Calculated properties

Within DFT (r2SCAN), orthorhombic La₃Ga₂Sn₃ in Cmcm is found to have a Drude plasma frequency of 2.73 eV, an rms band velocity at the Fermi level of 4.96 ×10⁵ m/s, a resistivity–mean free path product (ρλ) of 33.4 ×10⁻¹⁶ Ω m², a lowest plasma frequency ωp of 2.60 eV, a maximum plasma energy ħω_p of 2.93 eV and a product of resistivity and electron mean free path along the most favourable axis of 28.8 ×10⁻¹⁶ Ω m².
cubic LaYAgAl in F4̄3m was studied in DFT (r2SCAN), where its Drude plasma frequency equals 2.12 eV, its rms band velocity at the Fermi level equals 2.20 ×10⁵ m/s and its resistivity–mean free path product (ρλ) equals 27.8 ×10⁻¹⁶ Ω m².
monoclinic BaUTe₄ in C2/m was studied in r2SCAN+rVV10, where its Drude plasma frequency equals 2.49 eV, its rms band velocity at the Fermi level equals 4.29 ×10⁵ m/s, its resistivity–mean free path product (ρλ) equals 66.0 ×10⁻¹⁶ Ω m², its lowest plasma frequency ωp equals 0.26 eV, its maximum plasma energy ħω_p equals 4.29 eV and its product of resistivity and electron mean free path along the most favourable axis equals 24.0 ×10⁻¹⁶ Ω m².
Within DFT (r2SCAN), tetragonal Sr₂Pt₃InSn₄ in P4̄m2 is found to have a Drude plasma frequency of 4.77 eV, an rms band velocity at the Fermi level of 7.48 ×10⁵ m/s, a resistivity–mean free path product (ρλ) of 16.6 ×10⁻¹⁶ Ω m², a lowest plasma frequency ωp of 3.77 eV, a maximum plasma energy ħω_p of 5.20 eV and a product of resistivity and electron mean free path along the most favourable axis of 14.1 ×10⁻¹⁶ Ω m².
hexagonal Sc₃PdGa₃Si₂ in P6̄2m was studied in DFT (r2SCAN), where its Drude plasma frequency equals 3.11 eV, its rms band velocity at the Fermi level equals 3.93 ×10⁵ m/s, its resistivity–mean free path product (ρλ) equals 21.3 ×10⁻¹⁶ Ω m², its lowest plasma frequency ωp equals 2.64 eV, its maximum plasma energy ħω_p equals 3.31 eV and its product of resistivity and electron mean free path along the most favourable axis equals 19.0 ×10⁻¹⁶ Ω m².
Within DFT (r2SCAN), cubic Y₆ScS₈ in Fm3̄m is found to have a Drude plasma frequency of 4.22 eV, an rms band velocity at the Fermi level of 6.46 ×10⁵ m/s and a resistivity–mean free path product (ρλ) of 19.3 ×10⁻¹⁶ Ω m².
Within r2SCAN+rVV10, tetragonal Sn₅Sb₄As in I4/mmm is found to have a Drude plasma frequency of 7.58 eV, an rms band velocity at the Fermi level of 13.1 ×10⁵ m/s, a resistivity–mean free path product (ρλ) of 11.8 ×10⁻¹⁶ Ω m², a lowest plasma frequency ωp of 7.57 eV, a maximum plasma energy ħω_p of 7.60 eV and a product of resistivity and electron mean free path along the most favourable axis of 11.5 ×10⁻¹⁶ Ω m².
Sc4AsS3 in Cmmm was studied in DFT (r2SCAN), where its Drude plasma frequency equals 5.01 eV, its rms band velocity at the Fermi level equals 6.14 ×10⁵ m/s, its resistivity–mean free path product (ρλ) equals 12.8 ×10⁻¹⁶ Ω m², its lowest plasma frequency ωp equals 4.93 eV, its maximum plasma energy ħω_p equals 5.07 eV and its product of resistivity and electron mean free path along the most favourable axis equals 12.5 ×10⁻¹⁶ Ω m².
Within DFT (r2SCAN), hexagonal ScCuSi in P6̄2m is found to have a Drude plasma frequency of 2.15 eV, an rms band velocity at the Fermi level of 4.06 ×10⁵ m/s, a resistivity–mean free path product (ρλ) of 44.6 ×10⁻¹⁶ Ω m², a lowest plasma frequency ωp of 1.78 eV, a maximum plasma energy ħω_p of 2.74 eV and a product of resistivity and electron mean free path along the most favourable axis of 28.7 ×10⁻¹⁶ Ω m².
Within DFT (r2SCAN), L21 Fe₂VSn is found to have a Drude plasma frequency of 3.47 eV, an rms band velocity at the Fermi level of 3.74 ×10⁵ m/s and a resistivity–mean free path product (ρλ) of 17.0 ×10⁻¹⁶ Ω m².
Within DFT (r2SCAN), monoclinic Ti₂Ga₃Al₄ in C2/m is found to have a Drude plasma frequency of 3.30 eV, an rms band velocity at the Fermi level of 4.10 ×10⁵ m/s, a resistivity–mean free path product (ρλ) of 19.9 ×10⁻¹⁶ Ω m², a lowest plasma frequency ωp of 2.99 eV, a maximum plasma energy ħω_p of 3.78 eV and a product of resistivity and electron mean free path along the most favourable axis of 16.4 ×10⁻¹⁶ Ω m².
Within DFT (r2SCAN), tetragonal Nb₈In in I4/mmm is found to have a Drude plasma frequency of 4.42 eV, an rms band velocity at the Fermi level of 3.75 ×10⁵ m/s, a resistivity–mean free path product (ρλ) of 10.1 ×10⁻¹⁶ Ω m², a lowest plasma frequency ωp of 3.40 eV, a maximum plasma energy ħω_p of 5.95 eV and a product of resistivity and electron mean free path along the most favourable axis of 5.91 ×10⁻¹⁶ Ω m².
Rb4HgBr7 in C2/m was studied in r2SCAN+rVV10, where its Drude plasma frequency equals 1.77 eV, its rms band velocity at the Fermi level equals 9.86 ×10⁵ m/s, its resistivity–mean free path product (ρλ) equals 153 ×10⁻¹⁶ Ω m², its lowest plasma frequency ωp equals 0.01 eV, its maximum plasma energy ħω_p equals 3.07 eV and its product of resistivity and electron mean free path along the most favourable axis equals 51.0 ×10⁻¹⁶ Ω m².
Within DFT (r2SCAN), hexagonal Ta₄AlC₂P in P6̄m2 is found to have a Drude plasma frequency of 4.80 eV, an rms band velocity at the Fermi level of 5.92 ×10⁵ m/s, a resistivity–mean free path product (ρλ) of 13.6 ×10⁻¹⁶ Ω m², a lowest plasma frequency ωp of 3.17 eV, a maximum plasma energy ħω_p of 5.44 eV and a product of resistivity and electron mean free path along the most favourable axis of 10.9 ×10⁻¹⁶ Ω m².
tetragonal Ni₃Al₂ in P4/mmm was studied in DFT (r2SCAN), where its Drude plasma frequency equals 4.77 eV, its rms band velocity at the Fermi level equals 4.29 ×10⁵ m/s, its resistivity–mean free path product (ρλ) equals 10.3 ×10⁻¹⁶ Ω m², its lowest plasma frequency ωp equals 3.68 eV, its maximum plasma energy ħω_p equals 5.23 eV and its product of resistivity and electron mean free path along the most favourable axis equals 8.41 ×10⁻¹⁶ Ω m².
Within DFT (r2SCAN), Y2PtSi3 in Imm2 is found to have a Drude plasma frequency of 3.74 eV, an rms band velocity at the Fermi level of 5.23 ×10⁵ m/s, a resistivity–mean free path product (ρλ) of 20.0 ×10⁻¹⁶ Ω m², a lowest plasma frequency ωp of 3.45 eV, a maximum plasma energy ħω_p of 4.19 eV and a product of resistivity and electron mean free path along the most favourable axis of 16.4 ×10⁻¹⁶ Ω m².